Sc$_{4}$AuSiC$_{2}$ (P$\bar{6}$m2) by r²SCAN → ω$_{p}$ 3.34 eV, rms Fermi velocity ⟨v_F²⟩^(1/2) 3.99 ×10⁵ m/s, ρλ 22.2 ×10⁻¹⁶ Ω m², ω$_{p}$,min 1.09 eV, ω$_{p}$,max 4.02 eV, ρ$_{0λ}$ along the best axis 15.9 ×10⁻¹⁶ Ω m²
AgTi$_{2}$S$_{4}$ (Fd$\bar{3}$m) by r²SCAN → ⟨V$_{Bader}$⟩(Ag) 20.5 Å^3, ⟨V$_{Bader}$⟩(Ti) 9.4 Å^3, ⟨V$_{Bader}$⟩(S) 24.4 Å^3
Y2HfS5 (Pnma) by r²SCAN → ⟨V$_{Bader}$⟩(Y) 14.2 Å^3, ⟨V$_{Bader}$⟩(Hf) 12.1 Å^3, ⟨V$_{Bader}$⟩(S) 24.3 Å^3
KH$_{2}$SCl (Pmma) by r²SCAN+rVV10 → c-axis electron effective mass 0.47 m_e, m$_{e}$* along b 0.49 m_e, electron effective mass along a 0.51 m_e
Rb$_{2}$GdInO$_{4}$ (P$\bar{3}$m1) by r²SCAN → CBM effective mass 0.50 m_e
TlCe2S6 (Immm) by r²SCAN+rVV10 → DOS at the Fermi level (SOC included) 0.53 per eV per atom
MgPd$_{6}$Te (P4/mmm) by r²SCAN → heat of formation -0.3 eV per atom
SrIrAl$_{11}$ (C2/m) by r²SCAN → absorption cross section per unit volume of a small sphere in water from 400 to 700 nm 8.9 μm²/μm³, absorption cross section per unit volume of a small sphere in water from 700 to 1350 nm 2.5 μm²/μm³
SrCaCu (Cmcm) by r²SCAN → R(450 nm) 51 %, R(550 nm) 67 %, R(633 nm) 70 %, R(650 nm) 70 %
Y$_{2}$PtSn (P2$_{1}$/m) by r²SCAN → mean net atomic charge of Y from Bader analysis 1.71 e, mean net atomic charge of Pt from Bader analysis -2.06 e, mean net atomic charge of Sn from Bader analysis -1.35 e
La$_{2}$CdIrO$_{6}$ (P2$_{1}$/c) by r²SCAN → mean net atomic charge of La from Bader analysis 2.16 e, mean net atomic charge of Cd from Bader analysis 1.29 e, mean net atomic charge of Ir from Bader analysis 1.71 e, mean net atomic charge of O from Bader analysis -1.22 e
Sr$_{3}$BiAs (P2$_{1}$/c) by r²SCAN+rVV10 shifted to the HSE06 gap → calculated onset–gap separation (E$_{onset}$ − E$_{gap}$) 0.31 eV, energy at which direct absorption first reaches 10 per micrometre 1.79 eV, coefficient of direct absorption for 589 nm light 27 per μm, ideal solar cell efficiency for a 0.5 μm thick absorber with direct absorption only 22.6 %
Ca$_{4}$AgIn$_{12}$ (Im$\bar{3}$m) by r²SCAN → Ag 4d orbital occupancy per atom 9.7, normalized first moment of the occupied Ag 4d projected density of states about E$_{F}$ -5.50 eV, In 5s orbital occupancy per atom 1.3, normalized first moment of the occupied In 5s projected density of states about E$_{F}$ -5.19 eV, In 5p orbital occupancy per atom 2.2, normalized first moment of the occupied In 5p projected density of states about E$_{F}$ -2.74 eV
Mn4AuC2As (P-6m2) by r²SCAN → on-site magnetic moment m_Au 0.05 μ_B, on-site magnetic moment m_C -0.08 μ_B, on-site magnetic moment m_As 0.07 μ_B
Na$_{3}$ScU$_{2}$N$_{6}$ (C2/m) by r²SCAN shifted to the HSE06 gap → long-wavelength index of refraction 2.51, electronic dielectric constant 6.32, RI at 589 nm 2.70, long-wavelength birefringence 0.504, birefringence (λ = 589 nm) 0.616, Abbe number 9.5
AgZn$_{2}$AlS$_{4}$ (I$\bar{4}$2m) by r²SCAN shifted to the HSE06 gap → long-wavelength index of refraction 2.28, electronic dielectric constant 5.22, RI at 589 nm 2.38, long-wavelength birefringence 0.024, birefringence (λ = 589 nm) 0.023, Abbe number 18
Cu$_{2}$Au$_{3}$In (Cmmm) by HSE06 → calculated band gap 0.0 eV
GdCuO$_{3}$ (Pnma) by r²SCAN → energy separation to the next valence band of the same spin 0.00 eV
Ba$_{2}$NF (I4$_{1}$/amd) by r²SCAN → volume 23 Å^3/atom
TlMn$_{2}$Se$_{4}$ (P2/m) by r²SCAN+rVV10 → N(E$_{F}$) 0.39 per eV per atom
K$_{2}$Ta$_{4}$O$_{11}$ (R$\bar{3}$c) by r²SCAN → K/μ 3.65, longitudinal sound velocity 5.78 km s⁻¹, transverse speed of sound 2.59 km s⁻¹, Debye velocity 2.92 km s⁻¹, Debye temp. 376 K, minimum phonon thermal conductivity 1.1 W/(m·K)
Ra(HF$_{2}$)$_{2}$ (Fddd) by r²SCAN shifted to the HSE06 gap → long-wavelength index of refraction 1.40, electronic dielectric constant 1.96, RI at 589 nm 1.41, long-wavelength birefringence 0.032, birefringence (λ = 589 nm) 0.032, Abbe number 110
TiCrP (P$\bar{6}$2m) by r²SCAN → rigidity modulus 133 GPa, Young's modulus E 329 GPa, Poisson ratio 0.24, theoretical density 5.72 g/cm^3, modulus of hydrostatic compression 207 GPa, universal elastic anisotropy (A$_{U}$) 0.10
YPt$_{6}$Sb (P4/mmm) by r²SCAN → absorption cross section per unit volume of a small sphere in water from 400 to 700 nm 9.9 μm²/μm³, absorption cross section per unit volume of a small sphere in water from 700 to 1350 nm 3.3 μm²/μm³
Y$_{2}$MoTe$_{3}$O$_{12}$ (Pnma) by r²SCAN+rVV10 shifted to the HSE06 gap → real part of the refractive index for E ∥ a at 589 nm 2.07, refractive index along the b axis at 589 nm 2.24, n (E ∥ c, λ = 589 nm) 2.16
Ag$_{5}$MnCl$_{12}$ (C2/m) by r²SCAN+rVV10 → Ag 4d partial density of states at the Fermi level per eV per Ag atom 0.26, Mn 3d partial density of states at the Fermi level per eV per Mn atom 0.070, Cl 3p partial density of states at the Fermi level per eV per Cl atom 0.16
Sn$_{2}$SbTe (I4$_{1}$/amd) by r²SCAN+rVV10 → DOS at the Fermi level (SOC included) 0.37 per eV per atom
Ti$_{3}$C$_{2}$ (C2/m) by r²SCAN → interband ε$_{2}$ averaged over 800–2500 nm 23
KAsBr$_{4}$ (C2/c) by HSE06 → calculated E$_{g}$^dir 3.55 eV, calculated E$_{g}$ (with SOC) 3.49 eV
La$_{2}$Pt$_{4}$GaAl (P$\bar{3}$m1) by r²SCAN → R(450 nm) 44 %, R(550 nm) 41 %, R(633 nm) 52 %, R(650 nm) 54 %
BaCaCuGe$_{3}$ (Fmmm) by r²SCAN → heat of formation -0.6 eV per atom
Sc6C2SeS3 (C2/m) by r²SCAN → closest Sc–C contact distance 2.26 angstrom, closest Sc–S contact distance 2.50 angstrom, closest Sc–Se contact distance 2.64 angstrom